GaNb4Se8 (F-43m), Te substituting for Se (3-fold site), 12.5% Te by PBEsol (remark: doubtful) -> density of electronic states g(E) within roughly 0.4 eV on either side of the Fermi level 0.470 states/eV per atom
ordered GaSe0.75S0.25 (P3m1), Se_S× defect (site 1 of 2), supercell of 48 atoms by HSE06@PBE (remark: doubtful) -> calculated width of the largest electronic gap close to E_F 1.657 eV
(100) CoNiSi2 surface (Pmn21), 4.7 Å thick by PBEsol -> average nearest-neighbor distance ⟨d_NN⟩ 2.223 Å, height difference between the highest and lowest nuclei in the film 3.037 Å, shortest interatomic distance d_min 2.204 Å
ordered Si0.125Ge0.875 (Cmm2), Si_Ge× defect (site 2 of 4), (110)-oriented, in-plane biaxial strain of -1%, supercell size 32 atoms by HSE06 -> calculated width of the largest electronic gap close to E_F 0.765 eV, calculated E_gap (HOMO-LUMO) 0.765 eV
ordered Ni2Ge0.5Si0.5, (010)-cut slab, ca. 10 Å thick, in the ordered crystal's own setting, outermost Ge sites occupied by Sn by r²SCAN -> work function φ 4.56 eV
(11-20) ordered In0.5Al0.5Sb surface (P3m1), 6.7 Å thick by HSE06@PBE -> calculated E_g 0.98 eV
Ti2VMoN2 (Imm2) by r²SCAN -> E_form -1.06 eV per atom
Sb4SSe3Te2 (P1), neutral Se vacancy (site 3 of 3), 30-atom cell, from the pure elements by optB88-vdW -> defect formation enthalpy ΔH_f 1.50 eV
C54-TiSi2, Nb_Ti defect, with 8.33% niobium by PBEsol -> density of electronic states g(E) within roughly 0.4 eV on either side of the Fermi level 0.334 states/eV per atom
ordered Si0.5Ge1.5As2O (P1) by PBE (remark: doubtful: it includes the strain energy of another functional's geometry) -> E_form -0.43 eV per atom
Sr3Zr2SnO9 (Cmmm) by rigid-ion Morse (force field) -> bulk modulus 172 GPa
rock-salt ZrN (Fm-3m) by PBEsol -> E_form -1.97 eV per atom [expt.: formation enthalpy -365.5 kJ/mol (298 K)]
Ag2O (Cmme), Ni_Ag defect (site 1 of 2), biaxial ε_∥ = +1.6% on (110), doping level 1/16 by PBEsol -> total magnetization of the cell 1 Bohr magnetons, largest atomic spin magnetic moment 0.743 Bohr magnetons
CsCl-type KI, Br_I defect, 1 of 16 replaced by PBE+D4 (remark: doubtful: it includes the strain energy of another functional's geometry) -> energy of substitution -0.33 eV
(110) B2 RhAl surface (Pm-3m), 8.5 Å thick by PBE -> average nearest-neighbor distance ⟨d_NN⟩ 2.562 Å, height difference between the highest and lowest nuclei in the film 6.468 Å, shortest interatomic distance d_min 2.523 Å
(100) Cs2TiBrICl4 surface (I4mm), 3.7 Å thick by PBE -> ionization potential (IP) 6.14 eV
(100) FeBiI surface (Pmn21), 5.6 Å thick by PBE (remark: doubtful) -> work function φ 4.17 eV
(110) GeS2-II surface, 7.9 Å thick by PBEsol+D3(BJ) (remark: doubtful: it includes the strain energy of another functional's geometry) -> surface energy σ 0.79 J/m2
Nb2W3C2N3 (P3m1) by PBE (remark: doubtful: it includes the strain energy of another functional's geometry) -> E_form -0.47 eV per atom
L12 PdAu3, Pd_i× defect, supercell of 32 atoms by RPBE -> density of electronic states g(E) within roughly 0.4 eV on either side of the Fermi level 0.376 states/eV per atom
(11-20) BaPbSSe surface (R3m), 6.8 Å thick by WC (remark: doubtful: it includes the strain energy of another functional's geometry) -> surface energy σ 0.69 J/m2
Co2Cu2Al (I4/mmm) by EAM (force field) (remark: without LO-TO splitting) -> highest-frequency Γ mode without LO–TO splitting 301 1/cm
BiSbSe2Te (P2/m) by PET-MAD-S 1.6+D3(BJ) (machine-learned potential) -> atomic volume 29.7 Å³ per atom
LiAuSn2 (P-3m1), Cd_Li defect, 1 of 9 replaced by LAK (remark: doubtful: it includes the strain energy of another functional's geometry) -> energy of substitution 0.74 eV